Computed values

Crystal	Space group	System	Functional	Remark	Result
ScNb2B6	#191	(10-10) facet, film thickness 13.9 Å	LDA	doubtful: it includes the strain energy of another functional's geometry	surface energy 4.20 J m⁻²
InGa3V4O16	#5	-	HSE06	-	average volume per atom 9.9 Å3/atom
Ca4LaSe5	#139	Va_{Ca}[0] (site 2 of 2), 30-atom supercell, elemental reference states	r2SCAN	-	E_form 2.44 eV
Ga5AlN3As3	#157	(10-10) facet, film thickness 5.3 Å	PBEsol	-	electron affinity χ 4.37 eV